SiCl2I adsorbed on Ni/Si-terminated NiSi(111) was studied in rev-vdW-DF2, where its shortest bond from adsorbate Si to surface Ni equals 2.19 Å, its shortest bond from adsorbate I to surface Si equals 2.69 Å, its longest Cl-Si bond length within the adsorbate equals 2.09 Å and its Si-I bond length within the adsorbate equals 2.75 Å.